(10$\bar{1}$2) Pa$_{2}$ZrN$_{3}$ surface (No. 164)
functional: r²SCAN
adsorption energy of N by r2SCAN: -1.46 eV

BeCN$_{2}$ (No. 57)
functional: r²SCAN
elongation of the equilibrium shape: 1.15
flatness of the equilibrium shape: 19.15
share of the equilibrium shape on its main form of face: 90 %
sphericity of the equilibrium shape: 0.30

KSc(CO3)2 (I-42d), (102) surface
functional: r²SCAN
remark: perhaps lowered by a distortion
surface energy: 0.39 J/m²

K$_{2}$O$_{2}$ (No. 189)
functional: r²SCAN
density: 2.56 g/cm³
energy above competing phases: 26 meV/atom
cohesive energy: 3.00 eV/atom
measured: K2O2 (Cmce): density 2.4 g/cm³

CaYAlGeO$_{6}$ (No. 4)
functional: r²SCAN
density: 5.24 g/cm³
cohesive energy: 6.14 eV/atom

Ba2ZnTeF4 (Pm), element: F
functional: r2SCAN, initial state alone
range of the initial-state estimates of F 1s over the sites: 0.85 eV

(100) Be$_{2}$Ge$_{2}$As$_{3}$P surface (No. 5)
functional: r²SCAN
surface energy: 1.06 J/m²

Tl$_{3}$MgCdTa$_{3}$O$_{14}$ (No. 166)
functional: a fit to the RPA's screening (on r2SCAN's bands)
inverse range of the screening: 1.36 Å⁻¹

MgVO$_{2}$ (No. 227)
functional: r2SCAN+U
largest atomic moment: 2.19 μB
magnetisation: 0.00 T
lead of parallel spins over the best other order: -241 meV per magnetic atom

W3TaNaO12 (C2/c)
functional: SCAN
volume: 16.0 Å³ per atom

ZrTiCu$_{2}$GeSi (No. 107)
functional: r²SCAN
net moment: 0.00 μB per atom

(10$\bar{1}$0) La$_{5}$Th$_{3}$Ge$_{6}$ surface (No. 146)
functional: r²SCAN
surface energy: 1.05 J/m²

Ti$_{2}$Nb$_{2}$Al$_{4}$Si$_{2}$C$_{9}$ (No. 164)
functional: r²SCAN
energy of formation: -0.43 eV per atom

Ba$_{4}$Ti$_{3}$O$_{10}$ (No. 15)
functional: r²SCAN
density: 4.77 g/cm³
energy above competing phases: 87 meV/atom
cohesive energy: 6.25 eV/atom

BiTh$_{2}$TaO$_{8}$ (No. 121)
functional: r²SCAN
net moment: 0.00 μB per atom

(111) TlPO$_{2}$F$_{2}$ surface (No. 63)
functional: r2SCAN+rVV10
remark: perhaps lowered by a distortion
surface energy: 0.28 J/m²